DFT results

stannite Cu2CdGeSe4 [I-42m], Bi substituting for Cd, 1 in 5 by DFT (r2SCAN) => a-axis lattice constant 5.861 Å, c lattice constant 10.93 Å, ⟨dNN⟩ (dopant site, 4-fold coordination) 2.849 Å, volumetric strain based on volume per atom 1.669 %
MgSnSb2 [I-42d, tetragonal] by DFT (PBEsol) (remark: without LO-TO splitting) => ω_max(Γ) 251 cm^-1
Ca3Sn(10-11) [P6_3/m, hexagonal], 12.4 Å thick film by DFT (PBEsol) => computed electronic band gap 0.00 eV
Mg3La2YZn6In3 [F222, orthorhombic] by SOGGA => N(E) within ~0.4 eV of EF 0.535 states/eV per atom